## adsorbate-free Ru(0001), O atom (in C8H10O2Ru; bonded to C, and to Ru of the surface; one of 2 alike) of the adsorbed product of the step Ru(dmbd)(CO)3 → Ru(dmbd)(CO)2* + CO* (dmbd = 2,3-dimethylbutadiene), θ = 0.99 nm⁻²
r2SCAN+rVV10 results
remark: the product may have lower forms
bond length O-C: 1.24 Å
bond length O-Ru (to the surface): 2.20 Å
height above the adsorbate-free surface's top heavy atom: 2.2 Å

## amorphous In-Ga-Zn oxide (In:Ga:Zn = 1:3:6), O atom (bonded to 2 Ga and 1 Zn; 3.79 Å from the defect) at an O vacancy (charge 0; the missing O was bonded to 1 In, 1 Ga and 1 Zn; nearest metals Ga at 1.7 Å, In at 1.8 Å, Zn at 2.5 Å, Zn at 3.3 Å and Zn at 3.5 Å)
HSE06 on r2SCAN geometries results
remark: such values missed their lab check; a learned potential made the glass
quadrupole coupling C_Q of ¹⁷O: 5.44 MHz

## electron ionization of gaseous AsO(OH)2 with neutral loss of AsO(OH) to leave OH⁺ and 2 free electrons
r2SCAN-D4//ωB97X-D3(BJ) results
remark: not checked against measurements
thermochemical threshold energy at 0 K: 14.67 eV

## TaN(001)/a-Al2O3/TaN(001) stack with 4.8 extra O atoms per nm², model's 24 Ta atoms bonded to five N and one O in the electrode in a stack
PBEsol on r2SCAN geometries results
remark: atoms' shifts narrowly missed their lab check; one small model of the interface; the stack has a lower, rebuilt form
mean initial-state Ta 4f binding-energy shift (relative to the mean line inside the electrode): 0.31 eV
lowest initial-state Ta 4f binding-energy shift (relative to the mean line inside the electrode): -0.08 eV
highest initial-state Ta 4f binding-energy shift (relative to the mean line inside the electrode): 0.70 eV